TPSS gives ordered Rb$_{0.5}$K$_{0.5}$NbO$_{3}$ [P4/mmm] (-0.8% uniaxial strain along [001]) an electron effective mass of 0.39 electron masses.
DFT (r2SCAN) predicts that a sheet of CaH2O2 has an electron effective mass of 0.76 electron masses.